formula; symmetry; system; theory; remark; result
half-Heusler ZrCoSb; -; -; r2SCAN; -; "largest shear thickness coupling k2 1.0 %; largest clamped film e31f 0.52 C/m²; largest harvesting figure 1.2 GPa"
orthorhombic Gd2HfO5; No. 63; absolute temperature 300 K; r2SCAN; -; "median free path (heat carriers) 51 nm; median speed (heat carriers) 2.6 km/s; median lifetime (heat carriers) 17 ps"
triclinic Y6PdBr10; No. 2; holes; HSE06 + SOC; -; "Seebeck coefficient at 600 K (doping 1e+18 per cm³) 599 μV/K; Seebeck coefficient at 600 K (doping 1e+19 per cm³) 444 μV/K; Seebeck coefficient at 600 K (doping 1e+20 per cm³) 250 μV/K; Seebeck coefficient at 600 K (doping 1e+21 per cm³) 72 μV/K"
TiO2(B); -; holes; r2SCAN + SOC; The holes are so heavy that they may hop rather than move in bands, which the calculation assumes; "Seebeck coefficient at 600 K (doping 1e+18 per cm³) 851 μV/K; Seebeck coefficient at 600 K (doping 1e+19 per cm³) 653 μV/K; Seebeck coefficient at 600 K (doping 1e+20 per cm³) 455 μV/K; Seebeck coefficient at 600 K (doping 1e+21 per cm³) 259 μV/K"